DFT results

Task: estimate the r2SCAN meta-GGA result for the (10-10) surface of Li2CoSi3 (space group P63/mmc) (no spin).
Answer: surface formation energy 0.98 J/m^2

Q: What does r2SCAN meta-GGA give for a (0001)-oriented surface of Al5CaLa3O10Si6Th4Zn (space group #160)?
A: The surface formation energy is 0.98 J/m^2.

Q: What does DFT-LDA give for a (11-23)-oriented surface of Os3Sc2W (space group #194)?
A: The surface formation energy is 2.87 J/m^2.

Task: estimate the r2SCAN meta-GGA result for a (102)-oriented surface of Li2Mo3O20Ti5 (space group #30).
Answer: surface formation energy 0.90 J/m^2

Task: estimate the r2SCAN meta-GGA result for a (01-18)-oriented surface of BaPt3 (space group #166).
Answer: surface formation energy 1.12 J/m^2

Task: estimate the r2SCAN meta-GGA result for a (0001)-oriented surface of Bi2CCa6 (space group #164).
Answer: surface formation energy 0.47 J/m^2

Task: estimate the r²SCAN+U result for a (110)-oriented surface of tungsten trioxide (WO3) (space group #109).
Answer: surface formation energy 1.09 J/m^2

Task: estimate the r²SCAN+rVV10 result for the (100) surface of Ag3Ge5P6 (space group I-43m).
Answer: surface formation energy 1.24 J/m^2

Q: What does GGA-PBEsol give for a (0001)-oriented surface of C3ClSTa4 (space group #160)?
A: The surface formation energy is 0.07 J/m^2.

Q: What does r2SCAN meta-GGA give for a (0001)-oriented surface of T2-Al2C2Mg?
A: The surface formation energy is 1.36 J/m^2.

Task: estimate the r²SCAN+rVV10 result for a (10-17)-oriented surface of At3FrPb (space group #167).
Answer: surface formation energy 0.23 J/m^2

Q: What does r²SCAN+rVV10 give for a (0001)-oriented surface of Ga2HgS2 (space group #166)?
A: The surface formation energy is 0.13 J/m^2.

Q: What does r²SCAN+rVV10 give for the (100) surface of Zn5(CN2)4(OH)F (space group Imm2)?
A: The surface formation energy is 0.59 J/m^2.

Task: estimate the r2SCAN meta-GGA result for a (10-17)-oriented surface of PbS2Sn (space group #166).
Answer: surface formation energy 0.13 J/m^2

Q: What does r2SCAN meta-GGA give for a (11-20)-oriented surface of As3BiCu3La3 (space group #161)?
A: The surface formation energy is 0.93 J/m^2.

Task: estimate the r2SCAN meta-GGA result for a (211)-oriented surface of As4GaLiSi2 (space group #121) (remark: may be polar).
Answer: surface formation energy 0.71 J/m^2

Q: What does r²SCAN+rVV10 give for a (111)-oriented surface of lead fluorosilicate (PbSiF6) (space group #15)?
A: The surface formation energy is 0.35 J/m^2.

Task: estimate the r2SCAN meta-GGA result for the (102) surface of LiMg2AlS4 (space group I-4).
Answer: surface formation energy 0.70 J/m^2

Q: What does r2SCAN meta-GGA give for a (110)-oriented surface of AsCs3Te4 (space group #62)?
A: The surface formation energy is 0.17 J/m^2.

Task: estimate the r2SCAN meta-GGA result for the (100) surface of Zn3BeSe4 (space group P-43m).
Answer: surface formation energy 0.66 J/m^2

Q: What does r²SCAN+rVV10 give for the (20-1) surface of alpha-CF4 (space group C2/c)?
A: The surface formation energy is 0.10 J/m^2.

Q: What does r2SCAN meta-GGA give for a (310)-oriented surface of In3KMg3Na2Pb3Se12 (space group #74)?
A: The surface formation energy is 0.27 J/m^2.

Q: What does r2SCAN meta-GGA give for the (0001) surface of BaGa2O4 (space group P-31m)?
A: The surface formation energy is 0.85 J/m^2.

Task: estimate the r2SCAN meta-GGA result for the (01-18) surface of BaPt2Cu (space group R-3m).
Answer: surface formation energy 0.99 J/m^2

Task: estimate the r2SCAN meta-GGA result for the (110) surface of GeSi7C8 (space group P-4m2).
Answer: surface formation energy 3.19 J/m^2

Task: estimate the r²SCAN+rVV10 result for a (12-32)-oriented surface of S3SbTl3 (space group #160).
Answer: surface formation energy 0.35 J/m^2

Q: What does r2SCAN meta-GGA give for a (11-1)-oriented surface of H7Mg6Pt5 (space group #12)?
A: The surface formation energy is 0.76 J/m^2.

Task: estimate the r2SCAN meta-GGA result for a (150)-oriented surface of Au3In3Pt2Sn2Zr5 (space group #44) (remark: may be polar).
Answer: surface formation energy 1.78 J/m^2

Task: estimate the r2SCAN meta-GGA result for a (121)-oriented surface of rock-salt chromium nitride (space group #225).
Answer: surface formation energy 2.76 J/m^2

Q: What does r²SCAN+rVV10 give for a (211)-oriented surface of BiO6PbYZr (space group #7)?
A: The surface formation energy is 0.87 J/m^2.

Q: What does r²SCAN+rVV10 give for a (0001)-oriented surface of AsSe3Si (space group #148)?
A: The surface formation energy is 0.12 J/m^2.

Q: What does r²SCAN+rVV10 give for a (001)-oriented surface of CoIrSe3 (space group #14) (no spin)?
A: The surface formation energy is 0.94 J/m^2.